First-principles data

[ωB97M-V/SMD//B3LYP-D4 with no outer waters] [SrF(OH)(H2O)6](aq), distorted dodecahedral, singlet: strontium–fluorine Wiberg bond order (WBO) = 0.04, WBO(Sr–OH) = 0.07, lowest Sr–OH2 Wiberg bond index = 0.04, highest WBI among the Sr–H2O bonds = 0.05